DFT results

Compound, Symmetry, System, Functional, Remark, Result
1T-NbS2, -, "uniaxial [1-100] strain of +2.4%, laterally clamped", r²SCAN+D3(BJ), -, mean nearest-neighbour (NN) spacing 2.476 Å; shortest S nearest-neighbour distance 2.476 Å; longest S–neighbour distance in the first coordination sphere 2.486 Å
Ga5Al2P3Sb4, R3m, +1% biaxial strain in the (0001) plane, DFT (PBEsol), -, E(ε) − E(0) 1.932 meV/atom; mean in-plane normal stress in the tension-positive convention 1.312 GPa
V4Cr, R-3m, uniaxial [0001] strain of -3%, DFT (r2SCAN), -, mean transverse strain ε_trans 1.297 %
Al2SSe2, P-3m1, -, TM, -, average electron effective mass 0.33 m₀
PtNi7, P-6m2, "uniaxial [11-20] strain of +1.5%, laterally clamped", hybrid DFT (HSE06), doubtful: the cell isn't fully relaxed, net magnetization 0.85 μB per atom
WCu8, I4/mmm, constrained to the WNi8 lattice, hybrid DFT (HSE06), -, calculated band gap E_g 0.00 eV
Hf2Ir2Co2InAl, P-4m2, -, SCAN, -, net magnetization 0.25 μB per atom
Cs4Ca2Cl4IBr3, Amm2, uniaxial [010] strain of -0.5%, DFT (PBEsol), -, mean atomic volume 37.1 Å³/atom
VSn2TaTe7Se, Pm, under 8 GPa pressure, r²SCAN+D3(BJ), -, D(E) averaged from about 0.4 eV below to about 0.4 eV above E_F 0.437 states/eV per atom
Nb8Re, I4/mmm, -, MACE-MPA-0 (machine-learned potential), -, formation enthalpy -0.09 eV per atom
C2Cl4N3P, Cmcm, under 1 GPa pressure, rVV10, -, directionally averaged hole effective mass (harmonic mean) 1.555 m₀
CdZn7Se8, P3m1, -, hybrid DFT (HSE06), -, calculated minimum vertical band gap 1.977 eV